DFT results

Crystal	Symmetry	System	Theory	Remark	Net magnetic moment [μB per atom]
VSiO3(001) slab	C2/c	7.4-Å-thick slab	DFT (r2SCAN)	not the ground state	0.47